Computed values

compound, case, theory, remark, vertical photoluminescence energy for electron capture at charge +1 [eV], "vertical optical ionization energy, electron to the conduction band, initial charge state 0 [eV]"
monoclinic HfO2, "defect pair of Ti on the Hf site and a N interstitial defect, total magnetic moment 0 μB for q = +1 and 1 μB for q = 0, metastable configuration at q = +1", HSE06 hybrid DFT, one charge is never the lowest (negative U); such energies were too low in their lab check, 2.67, 5.22